Simulation summary

We ran rev-vdW-DF2 on a neutral zirconium vacancy defect (Vac<sub>Zr</sub>) (next to 4 C and 2 N) in Zr<sub>3</sub>Nb<sub>5</sub>C<sub>4</sub>N<sub>4</sub> (P1) (vs. pure elements, 32 atoms/cell) (remark: doubtful: it includes the strain energy of another functional's geometry) and found that its formation energy E<sub>f</sub> is 5.41 eV. We ran r2SCAN+SOC on a neutral Ir vacancy (next to 4 Ir and 6 Zn) in SrIr5Zn7 (C2) (26-atom cell, from the pure elements) (remark: doubtful: it includes the strain energy of another functional's geometry) and found that its formation energy E<sub>f</sub> is 1.24 eV. When a neutral vanadium vacancy defect (Va<sub>V</sub>) (site 2 of 5) in V<sub>14</sub>MoIr (P4/mmm) (vs. pure elements, 32 atoms/cell) is calculated with r2SCAN+SOC (remark: doubtful: it includes the strain energy of another functional's geometry), the formation energy E<sub>f</sub> is 2.46 eV. We ran r2SCAN+D3(BJ) on a neutral selenium vacancy defect (Vac<sub>Se</sub>) (site 4 of 4) in HfPt<sub>3</sub>Se<sub>8</sub> (P-3m1) (vs. pure elements, 36 atoms/cell) and found that its formation energy E<sub>f</sub> is 2.10 eV. When a neutral S interstitial in Hf2S3Se (Pm) (24-atom cell, from the pure elements) is calculated with HSE06+D3(BJ) (remark: doubtful: it includes the strain energy of another functional's geometry), the formation energy E<sub>f</sub> is 0.95 eV. We ran HSE06 hybrid DFT on a neutral cobalt-on-manganese antisite (Co<sub>Mn</sub>) in MnCoP<sub>6</sub> (C2/m) (vs. pure elements, 32 atoms/cell) (remark: doubtful: it includes the strain energy of another functional's geometry) and found that its formation energy E<sub>f</sub> is -1.51 eV. When a neutral nickel-on-copper antisite (Ni<sub>Cu</sub>) in CoNiCuSi (F-43m) (vs. pure elements, 32 atoms/cell) is calculated with PET-OMat-S (machine-learned potential), the formation energy E<sub>f</sub> is -0.12 eV. When a neutral titanium vacancy defect (Vac<sub>Ti</sub>) in TiMo<sub>5</sub>PtAl (Pmm2) (vs. pure elements, 32 atoms/cell) is calculated with r2SCAN meta-GGA, the formation energy E<sub>f</sub> is 3.45 eV.